Computed values

We ran AM05 on TaV2Pt (Ama2, #40) (remark: doubtful: it includes the strain energy of another functional's geometry) and found that its formation energy referenced to the Pm-3n phases of V3Pt and Ta3Pt is 26.76 meV/atom.